{"formula": "clean GaAs (110)", "case": "neutral Zn atom on Ga's site, 1.35 nm² cell", "xc": "rev-vdW-DF2//r2SCAN+rVV10", "remark": "r2SCAN+rVV10 missed its lab check", "segregation energy, 6th atomic layer → first (top) atomic layer (negative = favourable) [eV]": 0.06, "energy change on moving the atom from the sixth layer to the second layer [eV]": 0.03, "E(layer 3) − E(layer 6) [eV]": 0.02, "segregation energy to the 4th atomic layer from the 6th (negative = energetically favored) [eV]": 0.00}
{"formula": "clean GaN(10-10) with its in-plane lattice constants changed by +3.0%", "case": "neutral Al atom on Ga's site, 1.40 nm² cell", "xc": "rev-vdW-DF2//r2SCAN+rVV10", "remark": "r2SCAN+rVV10 missed its lab check", "segregation energy, 6th atomic layer → first (top) atomic layer (negative = favourable) [eV]": 0.36, "energy change on moving the atom from the sixth layer to the second layer [eV]": -0.10, "E(layer 3) − E(layer 6) [eV]": 0.06, "segregation energy to the 4th atomic layer from the 6th (negative = energetically favored) [eV]": 0.01}
{"formula": "clean InP(110)", "case": "neutral Zn atom on In's site, 1.47 nm² cell", "xc": "r2SCAN+rVV10", "remark": "this method missed its lab check; may include the trapping of the dopant's carrier", "segregation energy, 6th atomic layer → first (top) atomic layer (negative = favourable) [eV]": -0.23, "energy change on moving the atom from the sixth layer to the second layer [eV]": -0.01, "E(layer 3) − E(layer 6) [eV]": -0.03, "segregation energy to the 4th atomic layer from the 6th (negative = energetically favored) [eV]": -0.02}
{"formula": "clean AlN (10-10)", "case": "neutral Ge atom on Al's site, 1.23 nm² cell", "xc": "rev-vdW-DF2//r2SCAN+rVV10", "remark": "r2SCAN+rVV10 missed its lab check", "segregation energy, 6th atomic layer → first (top) atomic layer (negative = favourable) [eV]": -1.84, "energy change on moving the atom from the sixth layer to the second layer [eV]": -0.94, "E(layer 3) − E(layer 6) [eV]": -0.36, "segregation energy to the 4th atomic layer from the 6th (negative = energetically favored) [eV]": -0.37}
{"formula": "bare InP(001)(2×4) mixed-dimer surface", "case": "neutral Be atom on In's site, 2.77 nm² cell", "xc": "HSE06-D3(BJ)//r2SCAN+rVV10", "remark": "r2SCAN+rVV10 missed its lab check", "segregation energy, 6th atomic layer → first (top) atomic layer (negative = favourable) [eV]": 0.73, "segregation energy from the sixth atomic layer to the second atomic layer (a fourfold site next to two cations) (negative if favourable) [eV]": 0.15, "segregation energy from the sixth atomic layer to the second atomic layer (a threefold site next to one cation) (negative if favourable) [eV]": 0.02, "segregation energy to the 4th atomic layer from the 6th (negative = energetically favored) [eV]": -0.19}
{"formula": "clean AlN (10-10)", "case": "neutral Zn atom on Al's site, 1.23 nm² cell", "xc": "RPBE//r2SCAN+rVV10", "remark": "r2SCAN+rVV10 missed its lab check; a carrier lies partly on the slab's underside", "segregation energy, 6th atomic layer → first (top) atomic layer (negative = favourable) [eV]": -1.47, "energy change on moving the atom from the sixth layer to the second layer [eV]": -0.07, "E(layer 3) − E(layer 6) [eV]": -0.42, "segregation energy to the 4th atomic layer from the 6th (negative = energetically favored) [eV]": -0.16}
{"formula": "H-terminated Si(110)", "case": "neutral In atom on Si's site, 1.25 nm² cell", "xc": "HSE06-D3(BJ)//r2SCAN+rVV10", "remark": "r2SCAN+rVV10 missed its lab check; its electronic state is in doubt", "segregation energy from the sixth atomic layer to the top atomic layer (negative if favourable) [eV]": 0.13, "segregation energy from the sixth atomic layer to the second atomic layer (negative if favourable) [eV]": -0.12, "segregation energy from the sixth atomic layer to the third atomic layer (negative if favourable) [eV]": -0.02, "segregation energy from the sixth atomic layer to the fourth atomic layer (negative if favourable) [eV]": -0.02, "segregation energy from the sixth atomic layer to the top atomic layer, with that site's H gone to the gas as ½ H2 (negative if favourable) [eV]": -0.67}
{"formula": "clean AlN (10-10)", "case": "neutral Be atom on Al's site, 1.23 nm² cell", "xc": "HSE06-D3(BJ)//r2SCAN+rVV10", "remark": "r2SCAN+rVV10 missed its lab check; a carrier lies partly on the slab's underside; may include the trapping of the dopant's carrier", "segregation energy, 6th atomic layer → first (top) atomic layer (negative = favourable) [eV]": -2.66, "E(layer 3) − E(layer 6) [eV]": -1.03}